When trigonal HfTi₃Nb₂N₆ in P3m1 (at 6 GPa) is calculated with PBEsol, the dilatation ΔV/V is -1.883 %.
When hexagonal close-packed Ir (+2% biaxial strain in the (0001) plane) is calculated with LAK (remark: doubtful), the Fermi-surface average of vF is 4.753 10⁵ m/s and the total energy per atom referenced to zero strain is 19.43 meV/atom.